An O atom (neighbours Zn at 1.93 Å (which has 4 O), Zn at 1.93 Å (4 O), Zn at 1.94 Å (4 O), In at 2.22 Å (6 O)) in amorphous In-Zn oxide (In:Zn = 1:2) (defect-free, quenched sample 3, 1 eV broadening, energy scale calibrated to ZnO's measured peak) was studied in r²SCAN with a full core hole (remark: such values missed their lab check; a learned potential made the glass), where its onset of the O K-edge absorption (where the cross-section reaches 0.25 Mb) equals 532.11 eV, its centroid of the O K-edge absorption (over 528 to 548 eV) equals 538.85 eV, its peak energy of the O K-edge absorption (1st of 5 peaks) equals 534.2 eV, its peak energy of the O K-edge absorption (2nd of 5 peaks) equals 535.8 eV, its peak energy of the O K-edge absorption (3rd of 5 peaks) equals 537.6 eV and its peak energy of the O K-edge absorption (4th of 5 peaks) equals 539.3 eV.
Within LAK with a full core hole on r²SCAN geometries, an O atom (neighbours Zn at 1.88 Å (which has 3 O), Zn at 1.96 Å (4 O), Zn at 2.00 Å (4 O), Zn at 2.08 Å (4 O)) in amorphous gallium zinc oxide with an atomic Ga:Zn ratio of 1:5 (sample 4, generated by quenching, no defect introduced, smeared by 1 eV, energy axis anchored to the peak position measured for ZnO) (remark: such values missed their lab check; a learned potential made the glass) is found to have an onset of the O K-edge absorption (where the cross-section reaches 0.25 Mb) of 531.79 eV, a centroid of the O K-edge absorption (over 528 to 548 eV) of 538.58 eV, a peak energy of the O K-edge absorption (1st of 5 peaks) of 533.3 eV, a peak energy of the O K-edge absorption (2nd of 5 peaks) of 534.7 eV, a peak energy of the O K-edge absorption (3rd of 5 peaks) of 537.2 eV and a peak energy of the O K-edge absorption (4th of 5 peaks) of 541.3 eV.
The mean spectrum of 8 random O atoms in amorphous In-Ga oxide (In:Ga = 1:5) (defect-free, quenched sample 1, 1 eV broadening, energy scale calibrated to ZnO's measured peak) was studied in r²SCAN with half a core hole (remark: such values missed their lab check; a learned potential made the glass), where its onset of the O K-edge absorption (where the cross-section reaches 0.25 Mb) equals 532.78 eV, its centroid of the O K-edge absorption (over 528 to 548 eV) equals 539.38 eV, its peak energy of the O K-edge absorption (1st of 2 peaks) equals 535.1 eV and its peak energy of the O K-edge absorption (2nd of 2 peaks) equals 538.8 eV.
Within r²SCAN with half a core hole, an O atom (neighbours Ga at 1.83 Å (which has 4 O), Zn at 1.85 Å (3 O), Zn at 2.01 Å (4 O); 2.59 Å from the defect) at an O vacancy (charge 0; the missing O was bonded to 2 Ga and 1 Zn; nearest metals Ga at 1.5 Å, Ga at 1.6 Å, Zn at 2.4 Å, Ga at 3.3 Å and Zn at 3.5 Å) in amorphous oxide with a metal composition of In:Ga:Zn = 1:3:6 (broadening = 1 eV, energy calibrated to expt. ZnO peak) (remark: such values missed their lab check; a learned potential made the glass) is found to have an onset of the O K-edge absorption (where the cross-section reaches 0.25 Mb) of 531.81 eV, a centroid of the O K-edge absorption (over 528 to 548 eV) of 539.06 eV, a peak energy of the O K-edge absorption (1st of 3 peaks) of 535.2 eV, a peak energy of the O K-edge absorption (2nd of 3 peaks) of 537.6 eV and a peak energy of the O K-edge absorption (3rd of 3 peaks) of 543.5 eV.
Within r²SCAN with half a core hole, an O atom (neighbours Zn at 1.87 Å (which has 4 O), Zn at 1.95 Å (4 O), In at 2.03 Å (5 O)) in amorphous In-Zn oxide (In:Zn = 1:1) (defect-free, quenched sample 5, 1 eV broadening, energy scale calibrated to ZnO's measured peak) (remark: such values missed their lab check; a learned potential made the glass) is found to have an onset of the O K-edge absorption (where the cross-section reaches 0.25 Mb) of 530.85 eV, a centroid of the O K-edge absorption (over 528 to 548 eV) of 538.61 eV, a peak energy of the O K-edge absorption (1st of 5 peaks) of 533.5 eV, a peak energy of the O K-edge absorption (2nd of 5 peaks) of 534.7 eV, a peak energy of the O K-edge absorption (3rd of 5 peaks) of 536.7 eV and a peak energy of the O K-edge absorption (4th of 5 peaks) of 542.1 eV.
The mean spectrum of 8 random O atoms in amorphous gallium zinc oxide with an atomic Ga:Zn ratio of 1:2 (sample 1, generated by quenching, no defect introduced, smeared by 1 eV, energy axis anchored to the peak position measured for ZnO) was studied in LAK with a full core hole on r²SCAN geometries (remark: such values missed their lab check; a learned potential made the glass), where its onset of the O K-edge absorption (where the cross-section reaches 0.25 Mb) equals 532.38 eV, its centroid of the O K-edge absorption (over 528 to 548 eV) equals 538.62 eV and its peak energy of the O K-edge absorption (the only peak) equals 535.0 eV.
An O atom (neighbours In at 2.03 Å (which has 4 O), Zn at 2.07 Å (5 O), In at 2.08 Å (5 O); 2.81 Å from the defect) at an O vacancy (charge 0; the missing O was bonded to 4 In; nearest metals In at 2.0 Å, In at 2.1 Å, In at 2.5 Å, In at 2.7 Å and Ga at 3.4 Å) in amorphous oxide with a metal composition of In:Ga:Zn = 4:1:1 (broadening = 1 eV, energy calibrated to expt. ZnO peak) was studied in r²SCAN with a full core hole (remark: such values missed their lab check; a learned potential made the glass), where its onset of the O K-edge absorption (where the cross-section reaches 0.25 Mb) equals 530.71 eV, its centroid of the O K-edge absorption (over 528 to 548 eV) equals 538.33 eV, its peak energy of the O K-edge absorption (1st of 2 peaks) equals 534.0 eV and its peak energy of the O K-edge absorption (2nd of 2 peaks) equals 542.2 eV.
An O atom (neighbours Zn at 1.91 Å (which has 3 O), Zn at 1.98 Å (4 O), Zn at 2.05 Å (4 O), In at 2.27 Å (5 O); 1.65 Å from the defect) at an O vacancy (charge +2; the missing O was bonded to 4 Zn; nearest metals Zn at 1.9 Å, Zn at 2.2 Å, Zn at 2.5 Å, Zn at 2.5 Å and Zn at 3.3 Å) in amorphous indium zinc oxide with an atomic In:Zn ratio of 1:5 (broadening = 1 eV, energy calibrated to expt. ZnO peak) was studied in LAK with a full core hole on r²SCAN geometries (remark: such values missed their lab check; a learned potential made the glass), where its onset of the O K-edge absorption (where the cross-section reaches 0.25 Mb) equals 531.89 eV, its centroid of the O K-edge absorption (over 528 to 548 eV) equals 538.53 eV, its peak energy of the O K-edge absorption (1st of 3 peaks) equals 533.7 eV, its peak energy of the O K-edge absorption (2nd of 3 peaks) equals 538.7 eV and its peak energy of the O K-edge absorption (3rd of 3 peaks) equals 546.6 eV.
An O atom (neighbours Ga at 1.89 Å (which has 5 O), In at 2.06 Å (6 O), In at 2.25 Å (5 O)) in amorphous In-Ga-Zn oxide (In:Ga:Zn = 2:2:1) (defect-free, quenched sample 6, 1 eV broadening, energy scale calibrated to ZnO's measured peak) was studied in LAK with a full core hole on r²SCAN geometries (remark: such values missed their lab check; a learned potential made the glass), where its onset of the O K-edge absorption (where the cross-section reaches 0.25 Mb) equals 531.33 eV, its centroid of the O K-edge absorption (over 528 to 548 eV) equals 538.38 eV, its peak energy of the O K-edge absorption (1st of 3 peaks) equals 532.9 eV, its peak energy of the O K-edge absorption (2nd of 3 peaks) equals 536.0 eV and its peak energy of the O K-edge absorption (3rd of 3 peaks) equals 539.6 eV.
An O atom (neighbours Zn at 1.89 Å (which has 4 O), Zn at 1.91 Å (4 O), In at 2.13 Å (6 O)) in amorphous oxide with a metal composition of In:Ga:Zn = 1:1:2 (sample 8, generated by quenching, no defect introduced, smeared by 1 eV, energy axis anchored to the peak position measured for ZnO) was studied in LAK with a full core hole on r²SCAN geometries (remark: such values missed their lab check; a learned potential made the glass), where its onset of the O K-edge absorption (where the cross-section reaches 0.25 Mb) equals 531.78 eV, its centroid of the O K-edge absorption (over 528 to 548 eV) equals 538.22 eV, its peak energy of the O K-edge absorption (1st of 2 peaks) equals 533.6 eV and its peak energy of the O K-edge absorption (2nd of 2 peaks) equals 537.0 eV.
Within LAK with a full core hole on r²SCAN geometries, an O atom (neighbours In at 2.03 Å (which has 5 O), In at 2.04 Å (5 O), In at 2.16 Å (6 O); 3.88 Å from the defect) at an O vacancy (charge 0; the missing O was bonded to 1 In and 2 Ga; nearest metals In at 1.4 Å, Ga at 1.8 Å, Ga at 2.3 Å, In at 3.5 Å and In at 3.5 Å) in amorphous oxide with a metal composition of In:Ga:Zn = 3:1:1 (broadening = 1 eV, energy calibrated to expt. ZnO peak) (remark: such values missed their lab check; a learned potential made the glass; it may ionize in a larger cell) is found to have an onset of the O K-edge absorption (where the cross-section reaches 0.25 Mb) of 531.03 eV, a centroid of the O K-edge absorption (over 528 to 548 eV) of 538.51 eV, a peak energy of the O K-edge absorption (1st of 4 peaks) of 532.6 eV, a peak energy of the O K-edge absorption (2nd of 4 peaks) of 536.8 eV, a peak energy of the O K-edge absorption (3rd of 4 peaks) of 539.5 eV and a peak energy of the O K-edge absorption (4th of 4 peaks) of 542.0 eV.
Within r²SCAN with half a core hole, an O atom (neighbours Ga at 1.88 Å (which has 4 O), Ga at 1.89 Å (4 O), Ga at 1.91 Å (4 O)) in amorphous Ga-Zn oxide (Ga:Zn = 5:1) (defect-free, quenched sample 5, 1 eV broadening, energy scale calibrated to ZnO's measured peak) (remark: such values missed their lab check; a learned potential made the glass) is found to have an onset of the O K-edge absorption (where the cross-section reaches 0.25 Mb) of 533.37 eV, a centroid of the O K-edge absorption (over 528 to 548 eV) of 539.08 eV, a peak energy of the O K-edge absorption (1st of 3 peaks) of 535.5 eV, a peak energy of the O K-edge absorption (2nd of 3 peaks) of 538.2 eV and a peak energy of the O K-edge absorption (3rd of 3 peaks) of 545.1 eV.
An O atom (neighbours In at 2.08 Å (which has 5 O), In at 2.08 Å (6 O), Zn at 2.15 Å (5 O), In at 2.50 Å (5 O); 3.76 Å from the defect) at an O vacancy (charge 0; the missing O was bonded to 3 In and 1 Ga; nearest metals In at 1.7 Å, In at 2.3 Å, Ga at 2.5 Å, Ga at 2.8 Å and In at 2.8 Å) in amorphous oxide with a metal composition of In:Ga:Zn = 2:3:1 (broadening = 1 eV, energy calibrated to expt. ZnO peak) was studied in r²SCAN with a full core hole (remark: such values missed their lab check; a learned potential made the glass), where its onset of the O K-edge absorption (where the cross-section reaches 0.25 Mb) equals 530.73 eV, its centroid of the O K-edge absorption (over 528 to 548 eV) equals 538.14 eV, its peak energy of the O K-edge absorption (1st of 2 peaks) equals 534.0 eV and its peak energy of the O K-edge absorption (2nd of 2 peaks) equals 539.0 eV.
The O atom (of those within 4 Å) whose 1s level changes most at an O vacancy (charge +2) in amorphous oxide with a metal composition of In:Ga:Zn = 3:2:1 was studied in r²SCAN with half a core hole (remark: such values missed their lab check; a learned potential made the glass; some sites aren't minima in HSE06; some sites include a lasting rearrangement of the glass), where its onset of the O K-edge absorption (where the cross-section reaches 0.25 Mb, with 1 eV broadening, calibrated to ZnO's measured peak, mean over 36 sites) equals 531.72 eV, its onset of the O K-edge absorption (where the cross-section reaches 0.25 Mb, with 1 eV broadening, calibrated to ZnO's measured peak, lowest of 36 sites) equals 530.40 eV, its onset of the O K-edge absorption (where the cross-section reaches 0.25 Mb, with 1 eV broadening, calibrated to ZnO's measured peak, highest of 36 sites) equals 532.88 eV, its scatter (1σ) of the onset of the O K-edge absorption (over 36 sites) equals 0.62 eV, its onset of the O K-edge absorption (where the cross-section reaches 0.25 Mb, with 1 eV broadening, calibrated to ZnO's measured peak, mean over the 4 sites where it's bonded to 2 In and 1 Ga) equals 531.53 eV and its onset of the O K-edge absorption (where the cross-section reaches 0.25 Mb, with 1 eV broadening, calibrated to ZnO's measured peak, mean over the 5 sites where it's bonded to 2 In, 1 Ga and 1 Zn) equals 532.02 eV.
Within r²SCAN with a full core hole, an O atom (neighbours Ga at 1.86 Å (which has 4 O), Zn at 1.86 Å (4 O), In at 2.18 Å (6 O)) in amorphous oxide with a metal composition of In:Ga:Zn = 3:1:2 (sample 6, generated by quenching, no defect introduced, smeared by 1 eV, energy axis anchored to the peak position measured for ZnO) (remark: such values missed their lab check; a learned potential made the glass) is found to have an onset of the O K-edge absorption (where the cross-section reaches 0.25 Mb) of 532.07 eV, a centroid of the O K-edge absorption (over 528 to 548 eV) of 538.55 eV, a peak energy of the O K-edge absorption (1st of 3 peaks) of 534.3 eV, a peak energy of the O K-edge absorption (2nd of 3 peaks) of 537.7 eV and a peak energy of the O K-edge absorption (3rd of 3 peaks) of 543.7 eV.
The O atom (of those within 4 Å) whose 1s level changes most at an O vacancy (charge +2) in amorphous indium gallium oxide with an atomic In:Ga ratio of 3:1 was studied in LAK with a full core hole on r²SCAN geometries (remark: such values missed their lab check; a learned potential made the glass; some sites aren't minima in HSE06; some sites include a lasting rearrangement of the glass), where its onset of the O K-edge absorption (where the cross-section reaches 0.25 Mb, with 1 eV broadening, calibrated to ZnO's measured peak, mean over the 6 sites where it's bonded to 3 In) equals 530.96 eV, its onset of the O K-edge absorption (where the cross-section reaches 0.25 Mb, with 1 eV broadening, calibrated to ZnO's measured peak, mean over the 6 sites where it's bonded to 3 In and 1 Ga) equals 531.83 eV, its onset of the O K-edge absorption (where the cross-section reaches 0.25 Mb, with 1 eV broadening, calibrated to ZnO's measured peak, mean over the 8 sites where it's bonded to 4 In) equals 531.33 eV, its centroid of the O K-edge absorption (over 528 to 548 eV, with 1 eV broadening, calibrated to ZnO's measured peak, mean over 35 sites) equals 538.29 eV, its centroid of the O K-edge absorption (over 528 to 548 eV, with 1 eV broadening, calibrated to ZnO's measured peak, lowest of 35 sites) equals 537.69 eV and its centroid of the O K-edge absorption (over 528 to 548 eV, with 1 eV broadening, calibrated to ZnO's measured peak, highest of 35 sites) equals 539.02 eV.
Within r²SCAN with a full core hole, an O atom (neighbours Ga at 1.87 Å (which has 4 O), Ga at 1.91 Å (4 O), Ga at 1.93 Å (4 O)) in amorphous indium gallium oxide with an atomic In:Ga ratio of 1:2 (sample 2, generated by quenching, no defect introduced, smeared by 1 eV, energy axis anchored to the peak position measured for ZnO) (remark: such values missed their lab check; a learned potential made the glass) is found to have an onset of the O K-edge absorption (where the cross-section reaches 0.25 Mb) of 533.06 eV, a centroid of the O K-edge absorption (over 528 to 548 eV) of 538.67 eV, a peak energy of the O K-edge absorption (1st of 2 peaks) of 534.9 eV and a peak energy of the O K-edge absorption (2nd of 2 peaks) of 538.4 eV.
Within r²SCAN with half a core hole, an O atom (of a hydroxyl; neighbours Zn at 2.03 Å (which has 5 O), Zn at 2.20 Å (4 O), In at 2.28 Å (5 O); H at 0.968 Å; 0.97 Å from the defect) at interstitial H (charge +1; as a hydroxyl; nearest metals Zn at 2.5 Å, Zn at 2.6 Å, In at 2.8 Å, In at 2.8 Å and In at 3.2 Å) in amorphous In-Ga-Zn oxide (In:Ga:Zn = 2:1:2) (1 eV broadening, energy scale calibrated to ZnO's measured peak) (remark: such values missed their lab check; a learned potential made the glass; includes a lasting rearrangement of the glass) is found to have an onset of the O K-edge absorption (where the cross-section reaches 0.25 Mb) of 533.22 eV, a centroid of the O K-edge absorption (over 528 to 548 eV) of 539.97 eV, a peak energy of the O K-edge absorption (1st of 3 peaks) of 536.5 eV, a peak energy of the O K-edge absorption (2nd of 3 peaks) of 539.4 eV and a peak energy of the O K-edge absorption (3rd of 3 peaks) of 544.6 eV.
An O atom (neighbours In at 2.09 Å (which has 5 O), In at 2.21 Å (6 O), In at 2.27 Å (6 O), In at 2.28 Å (6 O)) in amorphous In-Ga-Zn oxide (In:Ga:Zn = 4:2:3) (defect-free, quenched sample 5, 1 eV broadening, energy scale calibrated to ZnO's measured peak) was studied in r²SCAN with a full core hole (remark: such values missed their lab check; a learned potential made the glass), where its onset of the O K-edge absorption (where the cross-section reaches 0.25 Mb) equals 531.26 eV, its centroid of the O K-edge absorption (over 528 to 548 eV) equals 538.41 eV, its peak energy of the O K-edge absorption (1st of 4 peaks) equals 533.0 eV, its peak energy of the O K-edge absorption (2nd of 4 peaks) equals 537.8 eV, its peak energy of the O K-edge absorption (3rd of 4 peaks) equals 540.1 eV and its peak energy of the O K-edge absorption (4th of 4 peaks) equals 545.2 eV.
Within r²SCAN with half a core hole, an O atom (neighbours Ga at 1.89 Å (which has 4 O), Ga at 1.94 Å (4 O), In at 2.39 Å (6 O); 3.24 Å from the defect) at an O vacancy (charge 0; the missing O was bonded to 1 In and 2 Ga; nearest metals In at 1.7 Å, Ga at 1.8 Å, Ga at 2.5 Å, Ga at 3.3 Å and In at 3.4 Å) in amorphous indium gallium oxide with an atomic In:Ga ratio of 2:1 (broadening = 1 eV, energy calibrated to expt. ZnO peak) (remark: such values missed their lab check; a learned potential made the glass; includes a lasting rearrangement of the glass) is found to have an onset of the O K-edge absorption (where the cross-section reaches 0.25 Mb) of 531.59 eV, a centroid of the O K-edge absorption (over 528 to 548 eV) of 538.64 eV, a peak energy of the O K-edge absorption (1st of 3 peaks) of 533.9 eV, a peak energy of the O K-edge absorption (2nd of 3 peaks) of 538.2 eV and a peak energy of the O K-edge absorption (3rd of 3 peaks) of 544.6 eV.
An O atom (neighbours In at 2.02 Å (which has 5 O), In at 2.06 Å (6 O), In at 2.12 Å (6 O)) in amorphous oxide with a metal composition of In:Ga:Zn = 2:1:1 (sample 6, generated by quenching, no defect introduced, smeared by 1 eV, energy axis anchored to the peak position measured for ZnO) was studied in r²SCAN with a full core hole (remark: such values missed their lab check; a learned potential made the glass), where its onset of the O K-edge absorption (where the cross-section reaches 0.25 Mb) equals 531.16 eV, its centroid of the O K-edge absorption (over 528 to 548 eV) equals 538.69 eV, its peak energy of the O K-edge absorption (1st of 3 peaks) equals 532.5 eV, its peak energy of the O K-edge absorption (2nd of 3 peaks) equals 539.9 eV and its peak energy of the O K-edge absorption (3rd of 3 peaks) equals 544.6 eV.
Within r²SCAN with a full core hole, an O atom (neighbours Ga at 1.90 Å (which has 4 O), Ga at 1.95 Å (4 O), Zn at 2.09 Å (4 O), In at 2.31 Å (4 O); 2.86 Å from the defect) at an O vacancy (charge +2; the missing O was bonded to 1 In and 2 Ga; nearest metals In at 2.1 Å, Ga at 2.6 Å, Ga at 2.6 Å, In at 3.3 Å and Zn at 3.4 Å) in a-InGaZnO4 at a low density of 5.53 g/cm³ (broadening = 1 eV, energy calibrated to expt. ZnO peak) (remark: such values missed their lab check; a learned potential made the glass) is found to have an onset of the O K-edge absorption (where the cross-section reaches 0.25 Mb) of 532.78 eV, a centroid of the O K-edge absorption (over 528 to 548 eV) of 538.59 eV, a peak energy of the O K-edge absorption (1st of 3 peaks) of 534.1 eV, a peak energy of the O K-edge absorption (2nd of 3 peaks) of 536.9 eV and a peak energy of the O K-edge absorption (3rd of 3 peaks) of 543.1 eV.
An O atom (neighbours Ga at 1.87 Å (which has 4 O), Ga at 1.97 Å (5 O), Ga at 1.99 Å (5 O)) in amorphous-phase Ga2O3 (sample 1, generated by quenching, no defect introduced, smeared by 1 eV, energy axis anchored to the peak position measured for ZnO) was studied in r²SCAN with half a core hole (remark: such values missed their lab check; a learned potential made the glass), where its onset of the O K-edge absorption (where the cross-section reaches 0.25 Mb) equals 532.50 eV, its centroid of the O K-edge absorption (over 528 to 548 eV) equals 539.15 eV, its peak energy of the O K-edge absorption (1st of 3 peaks) equals 535.3 eV, its peak energy of the O K-edge absorption (2nd of 3 peaks) equals 538.9 eV and its peak energy of the O K-edge absorption (3rd of 3 peaks) equals 541.7 eV.
Within r²SCAN with a full core hole, an O atom (neighbours Zn at 1.99 Å (which has 4 O), In at 2.17 Å (6 O), In at 2.22 Å (5 O), In at 2.23 Å (6 O)) in amorphous indium zinc oxide with an atomic In:Zn ratio of 5:1 (sample 3, generated by quenching, no defect introduced, smeared by 1 eV, energy axis anchored to the peak position measured for ZnO) (remark: such values missed their lab check; a learned potential made the glass) is found to have an onset of the O K-edge absorption (where the cross-section reaches 0.25 Mb) of 531.66 eV, a centroid of the O K-edge absorption (over 528 to 548 eV) of 538.25 eV, a peak energy of the O K-edge absorption (1st of 3 peaks) of 533.9 eV, a peak energy of the O K-edge absorption (2nd of 3 peaks) of 536.7 eV and a peak energy of the O K-edge absorption (3rd of 3 peaks) of 538.4 eV.
An O atom (neighbours Ga at 1.86 Å (which has 4 O), Ga at 1.90 Å (5 O), Ga at 2.04 Å (5 O); 3.81 Å from the defect) at an O vacancy (charge 0; the missing O was bonded to 3 Ga; nearest metals Ga at 1.4 Å, Ga at 1.6 Å, Ga at 2.3 Å, Zn at 3.2 Å and Ga at 3.3 Å) in amorphous Ga-Zn oxide (Ga:Zn = 2:1) (1 eV broadening, energy scale calibrated to ZnO's measured peak) was studied in r²SCAN with a full core hole (remark: such values missed their lab check; a learned potential made the glass), where its onset of the O K-edge absorption (where the cross-section reaches 0.25 Mb) equals 532.45 eV, its centroid of the O K-edge absorption (over 528 to 548 eV) equals 538.73 eV, its peak energy of the O K-edge absorption (1st of 3 peaks) equals 534.8 eV, its peak energy of the O K-edge absorption (2nd of 3 peaks) equals 540.8 eV and its peak energy of the O K-edge absorption (3rd of 3 peaks) equals 545.7 eV.
Within r²SCAN with half a core hole, the O atom (of those within 4 Å) whose 1s level changes most at an O vacancy (charge 0) in amorphous In-Ga-Zn oxide (In:Ga:Zn = 5:1:6) (remark: such values missed their lab check; a learned potential made the glass; some sites may ionize in a larger cell; some sites include a lasting rearrangement of the glass) is found to have an onset of the O K-edge absorption (where the cross-section reaches 0.25 Mb, with 1 eV broadening, calibrated to ZnO's measured peak, mean over 26 sites) of 531.44 eV, an onset of the O K-edge absorption (where the cross-section reaches 0.25 Mb, with 1 eV broadening, calibrated to ZnO's measured peak, lowest of 26 sites) of 530.58 eV, an onset of the O K-edge absorption (where the cross-section reaches 0.25 Mb, with 1 eV broadening, calibrated to ZnO's measured peak, highest of 26 sites) of 532.40 eV, a scatter (1σ) of the onset of the O K-edge absorption (over 26 sites) of 0.55 eV, an onset of the O K-edge absorption (where the cross-section reaches 0.25 Mb, with 1 eV broadening, calibrated to ZnO's measured peak, mean over the 3 sites where it's bonded to 1 Ga and 3 Zn) of 532.18 eV and an onset of the O K-edge absorption (where the cross-section reaches 0.25 Mb, with 1 eV broadening, calibrated to ZnO's measured peak, mean over the 3 sites where it's bonded to 2 In, 1 Ga and 1 Zn) of 531.36 eV.
An O atom (neighbours Ga at 1.81 Å (which has 4 O), Ga at 1.92 Å (6 O), Ga at 1.94 Å (5 O)) in amorphous In-Ga-Zn oxide (In:Ga:Zn = 1:4:1) (defect-free, quenched sample 4, 1 eV broadening, energy scale calibrated to ZnO's measured peak) was studied in LAK with a full core hole on r²SCAN geometries (remark: such values missed their lab check; a learned potential made the glass), where its onset of the O K-edge absorption (where the cross-section reaches 0.25 Mb) equals 532.84 eV, its centroid of the O K-edge absorption (over 528 to 548 eV) equals 538.97 eV, its peak energy of the O K-edge absorption (1st of 2 peaks) equals 534.9 eV and its peak energy of the O K-edge absorption (2nd of 2 peaks) equals 541.8 eV.
Within r²SCAN with half a core hole, an O atom (neighbours In at 2.01 Å (which has 6 O), In at 2.10 Å (5 O), In at 2.14 Å (6 O)) in amorphous-phase In2O3 (sample 5, generated by quenching, no defect introduced, smeared by 1 eV, energy axis anchored to the peak position measured for ZnO) (remark: such values missed their lab check; a learned potential made the glass) is found to have an onset of the O K-edge absorption (where the cross-section reaches 0.25 Mb) of 531.37 eV, a centroid of the O K-edge absorption (over 528 to 548 eV) of 538.34 eV, a peak energy of the O K-edge absorption (1st of 2 peaks) of 533.6 eV and a peak energy of the O K-edge absorption (2nd of 2 peaks) of 536.1 eV.
An O atom (neighbours Zn at 1.98 Å (which has 3 O), Zn at 2.09 Å (5 O), In at 2.20 Å (6 O), In at 2.23 Å (5 O); 2.45 Å from the defect) at an O vacancy (charge 0; the missing O was bonded to 3 In and 1 Zn; nearest metals In at 1.7 Å, Zn at 1.8 Å, In at 2.2 Å, In at 3.0 Å and In at 3.3 Å) in amorphous indium zinc oxide with an atomic In:Zn ratio of 2:1 (broadening = 1 eV, energy calibrated to expt. ZnO peak) was studied in r²SCAN with half a core hole (remark: such values missed their lab check; a learned potential made the glass; it may ionize in a larger cell), where its onset of the O K-edge absorption (where the cross-section reaches 0.25 Mb) equals 530.69 eV, its centroid of the O K-edge absorption (over 528 to 548 eV) equals 538.23 eV, its peak energy of the O K-edge absorption (1st of 2 peaks) equals 534.4 eV and its peak energy of the O K-edge absorption (2nd of 2 peaks) equals 537.8 eV.
Within LAK with a full core hole on r²SCAN geometries, an O atom (neighbours Zn at 2.05 Å (which has 4 O), In at 2.07 Å (5 O), In at 2.22 Å (6 O), In at 2.40 Å (6 O)) in amorphous In-Ga-Zn oxide (In:Ga:Zn = 10:1:1) (defect-free, quenched sample 6, 1 eV broadening, energy scale calibrated to ZnO's measured peak) (remark: such values missed their lab check; a learned potential made the glass) is found to have an onset of the O K-edge absorption (where the cross-section reaches 0.25 Mb) of 531.43 eV, a centroid of the O K-edge absorption (over 528 to 548 eV) of 538.36 eV, a peak energy of the O K-edge absorption (1st of 2 peaks) of 533.8 eV and a peak energy of the O K-edge absorption (2nd of 2 peaks) of 537.8 eV.
Within r²SCAN with a full core hole, an O atom (of a hydroxyl; neighbours Zn at 2.02 Å (which has 5 O), In at 2.17 Å (6 O), Zn at 2.18 Å (5 O); H at 0.981 Å; 0.98 Å from the defect) at interstitial H (charge +1; as a hydroxyl; nearest metals Zn at 2.4 Å, Ga at 2.4 Å, In at 2.4 Å, Zn at 2.6 Å and In at 2.7 Å) in amorphous oxide with a metal composition of In:Ga:Zn = 2:1:3 (broadening = 1 eV, energy calibrated to expt. ZnO peak) (remark: such values missed their lab check; a learned potential made the glass; includes a lasting rearrangement of the glass) is found to have an onset of the O K-edge absorption (where the cross-section reaches 0.25 Mb) of 533.66 eV, a centroid of the O K-edge absorption (over 528 to 548 eV) of 539.49 eV, a peak energy of the O K-edge absorption (1st of 2 peaks) of 537.7 eV and a peak energy of the O K-edge absorption (2nd of 2 peaks) of 539.5 eV.